Calculated properties

Within ωB97M-V//r2SCAN+rVV10, the reaction [C4H9S]* + ZnEt2 → Et* + [C4H9S]ZnEt (ZnEt2 = diethylzinc) at a full inhibitor layer of butanethiol (bound by BuSH + OH* → C4H9S* + H2O; 3.3 per nm²), less one molecule per cell, on a-HfO$_2$ (6.7 OH/nm²) (1.19 nm² cell) (remark: not checked against measurements; one patch of a glass that a learned potential made) is found to have an apparent barrier (transition state vs. separated reactants) of 0.19 eV, a surface reaction barrier starting from the adsorbed state of 1.00 eV, an E(adsorbed products) − E(separated reactants) of 0.11 eV and a reaction energy from the separated reactants to the separated products of 1.92 eV.